Calculated properties

InAlO$_3$ (indium aluminum oxide) (space group #221) by AM05 → density of states within about 0.2 eV of the Fermi level 0.257 states/eV per atom
Pd, at 4.5 GPa by PBE → density of states within about 0.2 eV of the Fermi level 2.206 states/eV per atom, mean Fermi velocity 2.848 10⁵ m/s
Mg$_6$Zn$_2$GaN (magnesium zinc gallium nitride) (space group #123) by WC (remark: doubtful) → density of states within about 0.2 eV of the Fermi level 0.441 states/eV per atom
Ni4AuCuSn2 (space group R-3m), -1.5% uniaxial strain along [11-20] by PBE → density of states within about 0.2 eV of the Fermi level 0.504 states/eV per atom